bare rutile SnO2(110), ordered monolayer of the carboxylic acid C7H6O2 (R-COOH → RCOO* + H*, R = phenyl, H* on a surface anion), 4.66 molecules per nm², 2 per cell / optB88-vdW on rev-vdW-DF2 geometries (remark: this kind of calculation missed its lab check; sensitive to the slab's thickness; such changes were mostly too negative) / ΔWF upon coating (vacuum-level offset, band bending not included): -1.94 eV
B2 ruthenium aluminide [Pm3̄m], P at the Ru position (PRu) / GGA-PBEsol (remark: not checked against measurements) / lowest eigenvalue of the elastic dipole tensor (positive for lattice expansion): 2.4 eV / second-largest principal component of the elastic dipole tensor (positive if the defect expands the lattice): 2.4 eV / maximum eigenvalue of the elastic dipole tensor Pij (positive = expansive): 4.5 eV
amorphous Ru₅₄Mo₃₆N₁₀ (a-Ru₅₄Mo₃₆N₁₀), quenched from the melt, no thermal motion / LDA + Kubo-Greenwood on PBEsol geometries (remark: the same calculation in r2SCAN missed its lab check on glasses; a learned potential made the glass) / electrical resistivity in the T → 0 limit: 111 micro-ohm cm
gas-phase ion-pair formation e⁻ + Cu(nacnac)(PF3) → Cu(PF3)⁻ + nacnac⁺ (rearranged) + e⁻, nacnac: N,N'-dimethyl-2,4-pentanediiminato / B2GP-PLYP-D3(BJ)//ωB97X-D3(BJ) (remark: not checked against measurements) / 0 K thermochemical limit for the reaction: 7.91 eV
silicon carbodiimide nitride (Si₂CN₄) [Aea2], Sr at the C position (SrC) / HSE (remark: this charge state isn't settled) / nearest-neighbour Sr–N distance, charge state +1: 2.38 Å / Sr displacement from the ideal lattice site, charge state +1: 2.50 Å / nearest-neighbour Sr–N distance, charge state 0: 2.34 Å / Sr displacement from the ideal lattice site, charge state 0: 2.37 Å / nearest-neighbour Sr–N distance, charge state -1: 2.34 Å / Sr displacement from the ideal lattice site, charge state -1: 1.96 Å
amorphous indium-gallium oxide (3:1 In:Ga), In atom (bonded to 4 O; to 5 O without the defect; 3.89 Å from the defect) at interstitial H (charge -1; as a hydroxyl; nearest metals In at 2.6 Å, In at 2.6 Å, In at 2.9 Å, In at 3.2 Å and In at 3.5 Å) / HSE06 on r²SCAN geometries (remark: such values missed their lab check, which had only other elements; a learned potential made the glass; metals trap two of the electrons, and in HSE06 such forms are almost never as stable as charge +1) / C_Q (e²qQ/h) of ¹¹⁵In: -284 MHz
adsorbate-free hexagonal-phase La₂O₃(0001), ordered monolayer of the sulfonic acid C8H18O3S (R-SO3H → RSO3* + H*, R = octyl, H* on a surface anion), coverage 3.74 molecules nm⁻², 2 per surface cell / rev-vdW-DF2 (remark: this kind of calculation missed its lab check; such changes were mostly too negative; includes a rearrangement of the surface) / ΔWF upon coating (vacuum-level offset, band bending not included): -0.31 eV
one Ir adatom on bare α-quartz SiO₂(0001) with a siloxane-closed (Si–O–Si) termination / HSE06//r²SCAN+rVV10 (remark: the same calculation in r2SCAN+rVV10 missed its lab check on barriers; it may desorb before it hops) / lowest-barrier direction's hop activation energy: 0.884 eV
single H-for-Co substitution 4.3 Å under the mixed Co–Si termination of CoSi(100), H sitting off-center within the vacancy, E_f of the vacancy included / BEEF-vdW on rescaled rev-vdW-DF2 geometries (remark: the same calculation in rev-vdW-DF2 missed its lab check on pure metals; the clean slab may be magnetic) / defect formation energy of substitutional H at Co site, referenced to gaseous ½ H₂ and ferromagnetic elemental Co: 2.14 eV
tantalum hemicarbide (Ta₂C) [P3̄m1], vacancy-assisted Mg migration, on the Ta sublattice, in a pair with one Ta vacancy / PBEsol on r²SCAN geometries (remark: not checked against measurements) / binding energy of the solute–vacancy pair (positive values mean binding): 0.88 eV
solute Si(OH)₃-N(CH₃)SiH₃ in liquid H2O, prior to attack on the bond marked by the dash / B3LYP-D4/C-PCM / Si–N(leaving group) distance: 1.706 Å
amorphous InGaZnO4, reaction In-O + HBr → In-Br + H-O of one molecule with one In-O bond, at one 2.08 Å bond picked as typical, with the attacked In bonded to 6 O, and the leaving O to 2 Ga and 2 In at angles of 104°, 122° and 131° to the bond, in the product / r²SCAN+rVV10 (remark: a learned potential made the glass; other bonds change too; the molecule falls apart with no barrier; the attacked bond doesn't fully break) / In···O separation of the attacked centre and the leaving atom: 2.11 Å / d(In–Br) between the attacked atom and the Br from the molecule: 2.72 Å / distance d(Br–H) between the molecule's Br and the H being transferred: 2.69 Å / O···H distance (leaving atom to transferred atom): 1.00 Å
clean Al(111) surface, C atom (in C6MoO5; bonded to Mo, and to 3 Al of the surface) of reacted Mo(CO)6 (split into C6MoO5 (on Al) and O (on Al)), at a coverage of 0.91/nm² / PBEsol ΔSCF on r²SCAN+rVV10 geometries (remark: not checked against measurements; other products may be lower) / C 1s core-level shift (work function of the adsorbate-free surface added) with respect to C bound to O and Mo in gaseous molybdenum hexacarbonyl: -7.46 eV
monoclinic hafnium oxide, defect pair of Sc at the Hf position and Ta at the Hf position (ScHf–TaHf), charge +1, spin 1/2, about C1 symmetry, nucleus: Hf with 7 O at 2.04 to 2.24 Å, 2.24 Å from the atom with the most spin / DD-PBE0 on HSE06 geometries / site spin magnetisation (Voronoi-cell integration): -0.011 electrons
pristine TiN (100) facet, C atom (bonded to O and Co, and to Ti of the surface; one of 2 alike) of intact adsorbed CoCp(CO)2, at a coverage of 0.86/nm² / r²SCAN ΔSCF on r²SCAN+rVV10 geometries (remark: its lab check passed, but had no case like this; partly dissociated, with a bond stretched by over 18%) / C 1s core-level binding energy relative to EF (calibrated against one experimental peak): 286.00 eV
aqueous oxidation of the Si-Si bond of Si(OH)-Si at a corner of a ten-atom cage cut from silicon and capped with H, as on a (111) face (a cluster model of silicon) by H2SO5, nonconcerted oxidation, 3 additional explicit H₂O, 1 M preformed etchant complex / r²SCAN-D4/SMD//B3LYP-D4 (remark: this method missed its lab check; in ωB97M-V/SMD it lies below a neighboring minimum, so is no barrier from that side) / free energy of activation from the separated reactants to the first transition state at 25 °C (Si–O bond formation with 2 hydrogen transfers): 72.2 kJ/mol
(2×2)-O/Ru(0001) (0.25 ML, hcp hollow), F atom (bonded to C; one of 3 alike) of intact adsorbed CF3, at a coverage of 0.99/nm² / r²SCAN+rVV10 / bond distance R(F–C): 1.37 Å / perpendicular height above the outermost heavy atom of the adsorbate-free substrate: 1.5 Å
amorphous oxide with a metal composition of In:Ga:Zn = 1:4:1, O atom (bonded to 2 Ga and 1 Zn; 3.99 Å from the defect) at an O vacancy holding one H (charge +1; as H on metal; the missing O was bonded to 3 Ga; nearest metals Ga at 1.8 Å, Ga at 2.0 Å, Ga at 2.5 Å, Ga at 3.4 Å and In at 3.6 Å) / HSE06 on r²SCAN geometries (remark: such values missed their lab check; a learned potential made the glass) / nuclear quadrupole coupling constant C_Q of ¹⁷O: 5.83 MHz
gas-phase abstraction MoH2(EtCp)2 + H → MoH2(cyclo[C(CH2CH2)CHCHCHCH])(EtCp) + H2 / r²SCAN-D4//ωB97X-D3(BJ) (remark: the same calculation in ωB97M-V missed its lab check on activation energies) / enthalpy of activation at 298 K (doublet pathway, from separated reactants): 7.0 kJ/mol
magnesium oxide (MgO) [Fm3̄m], Ag at the Mg position (AgMg), charge 0, spin 1/2, about D4h symmetry, nucleus: Mg with 6 O at 2.08 to 2.10 Å, 4.22 Å from the atom with the most spin, mean of 2 alike / HSE / ²⁵Mg NQCC: 0.74 MHz / site spin magnetisation (Voronoi-cell integration): 0.008 electrons / s-orbital spin population in the atom's PAW sphere: 0.001 electrons / local p-channel spin population (PAW-sphere projection): 0.002 electrons / d contribution to the site's PAW-sphere spin magnetisation: 0.001 electrons
aluminum nitride (AlN) [F4̄3m], Zn on Al's site at the intrinsic stacking fault on (111), charge state -1 / HSE06 on r²SCAN geometries (VASP) (remark: not checked against measurements; uncertain by about 0.02 eV from the potential step across the fault) / dopant segregation energy at the site closest to the fault plane, taken from the side of the polar fault with the lower dopant energy, negative values meaning segregation is favored: 0.371 eV / minimum segregation energy over sites near the planar fault, for the side of the polar fault on which the defect has the lower energy, negative if bound to the fault: -0.013 eV
the reaction Ir(hfac)(CO)2(g) + HCOOH(g) → Ir(s) + 2 CF3CHO(g) + 4 CO(g) + 1/2 H2(g), hfac: hexafluoroacetylacetonate / ωB97M(2) with measured sublimation enthalpies (remark: the same calculation in ωB97M-V missed its lab check) / enthalpy of reaction at 298 K: 3.43 eV
180°-twisted CdBr₂ bilayer with AbC AcB stacking, stacking written from the bottom layer up, anion sites capitalized / HSE06 on r²SCAN+rVV10 geometries (remark: not checked against measurements) / average electrostatic potential at the top-layer atoms relative to the bottom-layer atoms: -4.1 mV
trimolybdenum silicide (Mo₃Si) [Pm3̄n], Os hopping between interstitial positions / optB86b-vdW on r²SCAN geometries (remark: not checked against measurements; a lower, disordered structure isn't counted) / 3D migration barrier: 1.17 eV / dissolution energy of Os at the rate-limiting saddle point (reference: bulk osmium): 7.85 eV / energy cost of the true interstitial over the most stable form, where it replaces a host atom on its site: 0.21 eV / activation energy for migration as a true interstitial, with no stop on a host atom's site: 1.16 eV